Simulation summary

| Formula | Theory | Result |
|---|---|---|
| trigonal gallium arsenate (0001)/cubic silicon (111) stack | r2SCAN+rVV10 | work of separation 2.41 J/m²; shortest distance across 1.63 Å; interface dipole 1.02 eV |
| cubic carbon (110)/orthorhombic bismuth indate (010) | r2SCAN+rVV10 with HSE06 band edges | valence offset (film less substrate) 0.714 eV; conduction offset (film less substrate) 2.18 eV |